Computed values

PET-OMat-S (machine-learned potential) run on Ti2NbN3 [I4/mmm, tetragonal] finished: formation enthalpy = -1.5 eV per atom
SCAN run on cubic double perovskite Sr2CrReO6 (remark: doubtful: it includes the strain energy of another functional's geometry) finished: formation enthalpy = -2.6 eV per atom
optB86b-vdW run on V6Bi3Sb [R3m, rhombohedral] (remark: doubtful: it includes the strain energy of another functional's geometry) finished: formation enthalpy = 0.1 eV per atom
PET-OMat-S (machine-learned potential) run on TaNb2CN2 [Immm] finished: formation enthalpy = -0.8 eV per atom
PBE+D3(BJ) run on SeO3 [Pnma, orthorhombic] (remark: doubtful: it includes the strain energy of another functional's geometry) finished: formation enthalpy = -0.2 eV per atom [experiment: SeO3 (P-421c): formation enthalpy -39.9 kcal/mol, or -0.433 eV/atom (298 K)]
DFT (PBEsol) run on LaNbGe3 [P6_3/mmc, hexagonal] finished: formation enthalpy = -0.7 eV per atom
DFT (PBEsol) run on TiO2 [P3_221, trigonal] finished: formation enthalpy = -3.0 eV per atom [experiment: TiO2 (phase not stated): formation enthalpy -939.7 kJ/mol (298.15 K)]
rev-vdW-DF2 run on AlB5N6 [Cm] finished: formation enthalpy = -1.2 eV per atom
DFT (r2SCAN) run on CsKSe3 [Cm] (remark: doubtful: it includes the strain energy of another functional's geometry) finished: formation enthalpy = -0.9 eV per atom
PBE+D3(BJ) run on ordered In0.5Ga0.5As [P3m1, trigonal] (remark: doubtful: it includes the strain energy of another functional's geometry) finished: formation enthalpy = -0.2 eV per atom
AM05 run on Cr2TiS4 [C2/m] (remark: doubtful: it includes the strain energy of another functional's geometry) finished: formation enthalpy = -0.9 eV per atom
DFT (r2SCAN) run on TaSiC2 [P63mc] (remark: doubtful: it includes the strain energy of another functional's geometry) finished: formation enthalpy = 0.0 eV per atom
PBE+D3(BJ) run on Hg2Al3InTe8 [C2, monoclinic] (remark: doubtful: it includes the strain energy of another functional's geometry) finished: formation enthalpy = -0.3 eV per atom
DFT (PBEsol) run on TaNbCS [Imm2] finished: formation enthalpy = -0.8 eV per atom
DFT (PBE) run on Sc2O3 [R-3c, rhombohedral] (remark: doubtful: it includes the strain energy of another functional's geometry) finished: formation enthalpy = -3.5 eV per atom [experiment: Sc2O3 (cubic, Ia-3): formation enthalpy -1909 kJ/mol]
AM05 run on WAlN2 [Cm, monoclinic] (remark: doubtful: it includes the strain energy of another functional's geometry) finished: formation enthalpy = -0.7 eV per atom
SevenNet-0 (machine-learned potential) run on ordered Ta0.5Nb0.5N [Amm2, orthorhombic] finished: formation enthalpy = -1.0 eV per atom
PET-OMat-S (machine-learned potential) run on In3Ga3S2Se4 [Cm] (remark: doubtful: it includes the strain energy of another functional's geometry) finished: formation enthalpy = -0.5 eV per atom
DFT (PBEsol) run on TiGe2O6 [C2] finished: formation enthalpy = -2.2 eV per atom
PET-OMAD-S (machine-learned potential) run on AgAuHgSiTe4 [I-4, tetragonal] finished: formation enthalpy = 0.0 eV per atom
DFT (LDA) run on MnCo [P-6m2] (remark: doubtful: it includes the strain energy of another functional's geometry) finished: formation enthalpy = 0.0 eV per atom
DFT (LDA) run on MgZnSn2O6 [R3] finished: formation enthalpy = -2.1 eV per atom
PET-OMat-S (machine-learned potential) run on Sn3PbSeS3 [P4/mmm, tetragonal] finished: formation enthalpy = -0.4 eV per atom
DFT (LDA) run on ordered ScAs0.25P0.75 [Pm-3m, cubic] finished: formation enthalpy = -1.6 eV per atom